DFT results

| Compound | Symmetry | Theory | Calculated band gap once filled with Li [eV] |
|---|---|---|---|
| monoclinic KV4O9 (potassium vanadium oxide) | Pc | r²SCAN+U | 2.14 |